According to mBEEF, TaSb in P213 has an average volume per atom of 19.2 A^3/atom.

At the DFT (r2SCAN) level, NiPS in P2_1/c shows a density of states N(E) averaged over approximately E_F ± 0.4 eV of 0.562 states/eV per atom.